Simulation summary

Compound	System	Functional	Remark	Quadrupole coupling C_Q of ⁶⁷Zn [MHz]
a-In-Zn-O (cation ratio In:Zn = 1:3)	Zn atom (bonded to 4 O; to 5 O without the defect; 1.95 Å from the defect) at an O vacancy (charge +2; the missing O was bonded to 4 Zn; nearest metals Zn at 1.8 Å, Zn at 1.9 Å, Zn at 2.0 Å, Zn at 2.1 Å and Zn at 3.0 Å)	HSE06 on r²SCAN geometries	such values missed their lab check; a learned potential made the glass	-18.6